HSE06 run on Ta2Ni4AlGe5 (I4/mmm) (remark: doubtful: the cell and its end members may not have kept one structure) finished: energy of mixing ΔE_mix (reference states: TaNi2Al3 and TaNi2Ge3, both in space group P4/mmm) = -26.23 meV atom⁻¹